Computed values

SnSi$_{4}$C$_{2}$Ge$_{3}$ (Cm), P at the Ge position (site 3 of 3), 1 in 9; r²SCAN; DOS near E$_{F}$ (about ±0.4 eV) 0.094 states/eV per atom
MgO, neutral O self-interstitial, 54-atom cell; PW91; calculated maximum gap around the Fermi energy 4.235 eV; calculated energy gap between occupied and unoccupied states 4.235 eV; vs observed: undoped MgO (Fm-3m): band gap 7.8 eV (direct)
NaLiNb2O6 (R3); MACE-MPA-0 (machine-learned potential); shear modulus (VRH average) 32.56 GPa; E$_{VRH}$ 84.29 GPa; second-order elastic constant C$_{11}$ 172.5 GPa; second-order elastic constant C$_{12}$ 76.34 GPa; second-order elastic constant C$_{13}$ 19.58 GPa; second-order elastic constant C$_{33}$ 92.05 GPa
MoSeTe (P-3m1), neutral Se vacancy, under +1.2% of biaxial strain in the (0001) plane (on the ordered crystal's own axes), 24-atom cell; vdW-DF-C09 (remark: doubtful); net spin magnetic moment per cell 0.112 μ_B; largest single-site spin moment (m$_{max}$) 0.040 μ_B
cubic Ag$_{2}$O(111) surface (Pn$\bar{3}$m), 10.9 Å film; LAK (remark: doubtful: it includes the strain energy of another functional's geometry); specific surface energy 0.61 J/m^2
NbSeTe (P$\bar{6}$m2), neutral Se on the Te site, 24-atom cell; PBE+D3(BJ) (remark: doubtful); DOS near E$_{F}$ (about ±0.4 eV) 0.794 states/eV per atom
TiO$_{2}$(11$\bar{2}$0) surface (P6$_{2}$22), 9.5 Å film; MACE-MPA-0+D3(BJ) (machine-learned potential); specific surface energy 0.72 J/m^2; vs observed: TiO2 (rutile, P42/mnm): mean surface energy 2.2 J/m² (surface enthalpy)
rutile-type MnF$_{2}$, Ga at the Mn position, 1 in 8; r2SCAN+rVV10; net spin magnetic moment per cell 4 μ_B; largest single-site spin moment (m$_{max}$) 4.220 μ_B